Compound, Symmetry, Case, Functional, Remark, Result
Os₂B₃ (101̄0) surface, P6₃/mmc, -, the study of adsorption in HSE06 (starting from r2SCAN's structures), -, HSE06 adsorption energy of H -0.825 eV; HSE06 adsorption energy of CO -2.52 eV; difference in adsorption energy (H minus CO) at the HSE06 level 1.69 eV
Ag2CdSiSe2S2, C2, (100) surface, the study of adsorption in HSE06 (starting from r2SCAN's structures), -, HSE06 adsorption energy of H 1.61 eV
NbCoB₂ (210) surface, Pnma, -, the study of adsorption in HSE06 (starting from r2SCAN's structures), -, HSE06 adsorption energy of H -1.00 eV; HSE06 adsorption energy of N -1.46 eV; E_ads(H) − E_ads(N) (HSE06) 0.46 eV
Ca₂Pt₈Si (0001) surface, P6̄m2, -, the study of adsorption in HSE06 (starting from r2SCAN's structures), -, HSE06 adsorption energy of H -0.643 eV
HfRhSn (112̄1) surface, P6̄2m, -, the study of adsorption in HSE06 (starting from r2SCAN's structures), -, HSE06 adsorption energy of H -0.887 eV
SrHfP2, R-3m, (10-14) surface, the study of adsorption in HSE06 (starting from r2SCAN's structures), -, HSE06 adsorption energy of H 0.10 eV
C40 TaSi2, P6222, (0001) surface, the study of adsorption in HSE06 (starting from r2SCAN's structures), -, HSE06 adsorption energy of H -0.439 eV
BiInTe₂ (0001) surface, R3̄m, -, the study of adsorption in HSE06 (starting from r2SCAN+rVV10's structures), at this coverage, HSE06 adsorption energy of H 0.89 eV